DFT results

1. 6R-TaS2, Mn atom occupying a Ta lattice site (MnTa) (site 1 of 2), 1 out of 8: rVV10 (remark: doubtful) spin polarization near the Fermi level -11.06 %, cell spin magnetic moment 2.15 μ_B
2. In6GaSn2 in C2/m, #12: SCAN+rVV10 electronic density of states near the Fermi level (within about 0.4 eV) 0.431 states/eV per atom
3. ScNiSn in P-62m, #189: DFT-PBEsol electronic density of states near the Fermi level (within about 0.4 eV) 0.397 states/eV per atom
4. LaY3Ni4O10 in Pm, #6: DFT-r2SCAN formation energy -2.59 eV per atom
5. MgZn3O4(100) in I4/mmm, #139, 8.5 Å thick film: DFT-PBEsol specific surface energy 0.82 J/m2
6. Y5AuSe4 in I4/m, #87, Zr atom occupying an Y lattice site (ZrY) (next to 2 Au and 4 Se), 1 out of 20: vdW-DF2 electronic density of states near the Fermi level (within about 0.4 eV) 0.518 states/eV per atom
7. SrMg2Pt(11-20) in R3m, #160, 11.5 Å thick film: r²SCAN+SOC (remark: doubtful) electronic density of states near the Fermi level (within about 0.2 eV) 0.472 states/eV per atom
8. MgAuZn2 in I4/mmm, #139, Cd atom occupying a Zn lattice site (CdZn), 1 out of 16: TM (remark: doubtful) electronic density of states near the Fermi level (within about 0.4 eV) 0.247 states/eV per atom
9. TiTa2Ge6(001) in C222, #21, 6.7 Å thick film: DFT-HSE06 calculated band gap 0.00 eV
10. Sn2Ge3Se2Te3(11-20) in R3m, #160, 8.3 Å thick film: DFT-HSE06 specific surface energy 0.18 J/m2
11. BaTiO3 in P21/m, #11, Cs atom occupying a Ba lattice site (CsBa), 1 out of 6: BEEF-vdW (remark: doubtful: it includes the strain energy of another functional's geometry) substitution energy 4.67 eV
12. YHBrI in P63mc, #186: PET-OMat-S+D3(BJ) (machine-learned potential) minimum optical phonon frequency ω_min at the Γ point (imaginary modes negative) 18.85 cm-1